## rubidium tin hydride Rb₂SnH₄ (space group P2₁/m, #11)
r²SCAN shifted to the HSE06 gap results
refractive index at 589 nm (at 8° from c): 1.93
refractive index at 589 nm (nearly perpendicular to the bc plane): 2.04
refractive index at 589 nm (along b): 2.04

## Li2InGaSe4 (space group I-4)
r²SCAN+rVV10 shifted to the HSE06 gap results
refractive index at 589 nm (across c): 2.47
refractive index at 589 nm (along c): 2.50

## Li7N2Br (space group Cmmm)
r²SCAN shifted to the HSE06 gap results
refractive index at 589 nm (along a): 2.14
refractive index at 589 nm (along b): 2.17
refractive index at 589 nm (along c): 2.14

## TbErSe2Br2 (space group Pmm2)
r²SCAN+rVV10 shifted to the HSE06 gap results
refractive index at 589 nm (along a): 2.33
refractive index at 589 nm (along b): 2.47
refractive index at 589 nm (along c): 2.22

## ZnMg₂BN₃ (space group P6₃/mmc, #194)
r²SCAN shifted to the HSE06 gap results
refractive index at 589 nm (across c): 2.29
refractive index at 589 nm (along c): 2.12

## strontium zinc arsenide Sr₂Zn₂As₃ (space group C2/m, #12)
r²SCAN shifted to the HSE06 gap results
refractive index at 589 nm (at 60° from a): 3.27
refractive index at 589 nm (at 24° from c): 3.58
refractive index at 589 nm (along b): 3.71

## francium titanium bromide FrTiBr₃ (space group C2/m, #12)
r²SCAN+U+rVV10 shifted to the HSE06 gap results
refractive index at 589 nm (at 11° from a): 1.90
refractive index at 589 nm (at 11° from b): 1.91
refractive index at 589 nm (at 3° from c): 2.09

## BaCdOS (space group P63mc)
r²SCAN shifted to the HSE06 gap results
refractive index at 589 nm (across c): 2.25
refractive index at 589 nm (along c): 2.09

## ZrCeN₂Te (space group P2₁/m, #11)
r²SCAN shifted to the HSE06 gap results
refractive index at 589 nm (along b): 3.63
refractive index at 589 nm (at 9° from a): 3.63
refractive index at 589 nm (nearly perpendicular to the ab plane): 4.12

## Sn2OBrF (space group Cmme)
r²SCAN shifted to the HSE06 gap results
refractive index at 589 nm (along a): 2.52
refractive index at 589 nm (along b): 2.46
refractive index at 589 nm (along c): 2.50

## RePbO₄I (space group Pmn2₁, #31)
r²SCAN shifted to the HSE06 gap with spin–orbit coupling results
refractive index at 589 nm (along a): 2.69
refractive index at 589 nm (along b): 2.47
refractive index at 589 nm (along c): 2.35

## barium lead beryllium fluoride BaPbBe₂F₈ (space group C2/m, #12)
r²SCAN shifted to the HSE06 gap with spin–orbit coupling results
refractive index at 589 nm (at 5° from a): 1.53
refractive index at 589 nm (along b): 1.54
refractive index at 589 nm (nearly perpendicular to the ab plane): 1.56

## NpIBr6 (space group C2/m)
r²SCAN+rVV10 shifted to the HSE06 gap results
refractive index at 589 nm (nearly perpendicular to the bc plane): 2.02
refractive index at 589 nm (along b): 2.45
refractive index at 589 nm (at 3° from c): 2.93

## Al₂P₄S₁₃ (space group P-1, #2)
r²SCAN+rVV10 shifted to the HSE06 gap results
refractive index at 589 nm (at 51° from a): 2.21
refractive index at 589 nm (at 33° from c): 2.44
refractive index at 589 nm (at 35° from b): 2.45

## sodium lithium tantalum selenide Na₂LiTaSe₄ (space group P-42m, #111)
r²SCAN+rVV10 shifted to the HSE06 gap results
refractive index at 589 nm (across c): 1.94
refractive index at 589 nm (along c): 1.98

## potassium chromium hafnium selenide K₂CrHf₂Se₆ (space group C2/m, #12)
r²SCAN+rVV10 shifted to the HSE06 gap results
refractive index at 589 nm (along a): 0.77
refractive index at 589 nm (perpendicular to the ab plane): 2.41
refractive index at 589 nm (along b): 2.66

## sodium strontium vanadium oxide Na₂SrV₂O₇ (space group R32, #155)
r²SCAN shifted to the HSE06 gap results
refractive index at 589 nm (across c): 1.77
refractive index at 589 nm (along c): 1.72

## MgAlF5·2H2O (space group Imma)
r²SCAN shifted to the HSE06 gap results
refractive index at 589 nm (along a): 1.41
refractive index at 589 nm (along b): 1.37
refractive index at 589 nm (along c): 1.39

## HfCuTlSeS₂ (space group Cmcm, #63)
r²SCAN shifted to the HSE06 gap results
refractive index at 589 nm (along a): 3.15
refractive index at 589 nm (along b): 3.18
refractive index at 589 nm (along c): 3.57

## GdCsSiS₄ (space group P2₁2₁2₁, #19)
r²SCAN+rVV10 shifted to the HSE06 gap results
refractive index at 589 nm (along a): 2.24
refractive index at 589 nm (along b): 2.20
refractive index at 589 nm (along c): 2.17

## NbO₅As (space group Pna2₁, #33)
r²SCAN shifted to the HSE06 gap results
refractive index at 589 nm (along a): 1.93
refractive index at 589 nm (along b): 1.96
refractive index at 589 nm (along c): 2.03

## Ni(VO)₂(PO₄)₂·4H₂O (space group I4/m, #87)
r²SCAN+U shifted to the HSE06 gap results
refractive index at 589 nm (across c): 1.66
refractive index at 589 nm (along c): 1.83

## cesium potassium fluoride CsKF₃ (space group P2₁/m, #11)
r²SCAN shifted to the HSE06 gap results
refractive index at 589 nm (along b): 1.43
refractive index at 589 nm (at 47° from a): 1.45
refractive index at 589 nm (at 38° from c): 1.82

## Gd4N2Se3 (space group C2/m)
r²SCAN shifted to the HSE06 gap results
refractive index at 589 nm (at 65° from c): 2.65
refractive index at 589 nm (at 25° from a): 2.75
refractive index at 589 nm (along b): 2.75

## Na2(OH)F (space group P21/m)
r²SCAN+rVV10 shifted to the HSE06 gap results
refractive index at 589 nm (along b): 1.40
refractive index at 589 nm (at 9° from c): 1.41
refractive index at 589 nm (nearly perpendicular to the bc plane): 1.43

## C₅H₈O₃ (space group C2/c, #15)
r²SCAN+rVV10 shifted to the HSE06 gap results
refractive index at 589 nm (at 35° from c): 1.51
refractive index at 589 nm (at 46° from a): 1.57
refractive index at 589 nm (along b): 1.65

## LiRbSi₂O₅ (space group P2₁, #4)
r²SCAN shifted to the HSE06 gap results
refractive index at 589 nm (nearly perpendicular to the ab plane): 1.56
refractive index at 589 nm (along b): 1.56
refractive index at 589 nm (at 6° from a): 1.57

## TiOF₂ (space group C222₁, #20)
r²SCAN shifted to the HSE06 gap results
refractive index at 589 nm (along a): 1.88
refractive index at 589 nm (along b): 1.89
refractive index at 589 nm (along c): 2.02

## potassium thallium tungsten bromide K₂TlWBr₈ (space group P-1, #2)
r²SCAN+U+rVV10 shifted to the HSE06 gap results
refractive index at 589 nm (at 35° from c): 1.88
refractive index at 589 nm (at 43° from a): 1.99
refractive index at 589 nm (at 37° from b): 2.34

## 2H-CrS₂
r²SCAN+rVV10 shifted to the HSE06 gap results
refractive index at 589 nm (across c): 5.00
refractive index at 589 nm (along c): 3.61

## Na2PbUO6 (space group R3)
r²SCAN shifted to the HSE06 gap with spin–orbit coupling results
refractive index at 589 nm (across c): 2.27
refractive index at 589 nm (along c): 2.26

## AmB4O7 (space group Pmn21)
r²SCAN shifted to the HSE06 gap results
refractive index at 589 nm (along a): 1.87
refractive index at 589 nm (along b): 1.87
refractive index at 589 nm (along c): 1.88